We ran a learned potential, on slabs that it relaxed and DFT didn't on KNaZnP2O7 (space group P2_1/c) and found that its average surface energy of the equilibrium crystal shape from slabs relaxed with a machine-learned potential rather than DFT is 0.633 J m-2, its Wulff area fraction of the main facet family from slabs relaxed with a machine-learning potential but not with DFT is 37 %, its flatness of the Wulff construction from slabs optimized with a machine-learned interatomic potential and not with DFT is 1.05, its elongation of the Wulff construction from slabs optimized with a machine learning interatomic potential but not with DFT is 1.45 and its sphericity of the equilibrium crystal shape from slabs relaxed with a machine-learning potential rather than DFT is 0.90.
When Heusler Co2HfAl is calculated with r2SCAN, the mass density is 9.80 g cm⁻³, the ΔE vs. competing phases is -79 meV atom⁻¹, the E_coh is 5.41 eV atom⁻¹ and the total DOS at the Fermi energy is 0.23 per eV per atom.
When Cd4B6O13 (space group I-43m) is calculated with r2SCAN, the compression modulus is 187 GPa.
We ran r2SCAN+rVV10 on YScSe2 (space group R-3m) and found that its compression modulus is 89 GPa.
When Y4Pt3Ga (space group Pm) is calculated with r2SCAN, the mean atomic volume is 22.5 A^3/atom.
When the (110) face of MgZnO2 (space group Pna2_1) is calculated with r2SCAN+rVV10, the surface energy σ is 1.48 J m-2.
We ran rev-vdW-DF2 on PtGa8Ge3Br32 (space group C2/m) and found that its net spin moment is 0.05 μB per atom.
We ran r2SCAN on a neutral Ca-site vacancy in CaPd5As2 (space group Immm) and found that its change in net spin moment caused by a single vacancy is 0.00 μB.
We ran PBEsol on interstitial O in YHf3N4 (space group P6_3/mmc) and found that its E_bind (single O interstitial) is 1.61 eV, its change in cell volume induced by one extra oxygen atom is 11.1 Å^3 and its change in the cell's net magnetic moment due to a single oxygen interstitial is 0.00 μB.
When PN5S3F2 (space group R3m) is calculated with r2SCAN+rVV10, the computed band gap is 2.67 eV.
We ran r2SCAN on MnCo5Al6 (space group Cmmm) and found that its compression modulus is 163 GPa.
When interstitial Na in Sr3Ga4O9 (space group P-1) is calculated with the study of a defect (r2SCAN, against HSE06's band edges), the formation energy of the defect with the Fermi level at mid-gap, under growth conditions that favour it is -0.75 eV and the ΔE_f of the interstitial (E_F at mid-gap, μ of the pure element) is -1.39 eV.
When Sc5Ti3N8 (space group R-3m) is calculated with r2SCAN+rVV10, the heat of formation is -2.17 eV atom⁻¹.
When LaBi3Te6 (space group P2_1/m) is calculated with HSE06, the heat of formation is -0.64 eV atom⁻¹.
When MgCd2Te3 (space group Cc) is calculated with the study of doping limits (r2SCAN+rVV10, against HSE06's band edges), the E_F − E_V at the p-type doping limit is 0.07 eV, the E_CBM − E_pin for n-type doping is 0.00 eV and the minimum of the electron and hole doping limits is 0.00 eV.
When BaCr2O4 (space group Pmmn) is calculated with HSE06, the computed direct gap E_g^dir is 4.10 eV.